Calculated properties

PBE0-D3(BJ) gives the gas-phase reaction La(SiH3)3 → La(SiH3)2 + SiH3 an interatomic distance from lanthanum to the silicon atom of the leaving ligand in the reactant of 3.023 angstrom, a summed Wiberg-Mayer bond order to the departing ligand of 0.89, a relaxed bond stiffness (inverse compliance) of the bond being cleaved of 75 N/m, a Bader fragment charge of the leaving ligand before dissociation of -0.58 e and a De (frozen fragment geometries) of 246 kJ/mol.